Task: estimate the r²SCAN result for titanium diffusing by the vacancy mechanism in hexagonal V2AlC (P63/mmc) (on Al's site, paired with a vacancy of Al).
Answer: magnetic moment of Ti (in the lowest state) 0 μB, relaxation volume (in the lowest state) 1.1 Å³, shortest Ti-V distance (in the lowest state) 2.73 Å and shortest Ti-Al distance (in the lowest state) 2.87 Å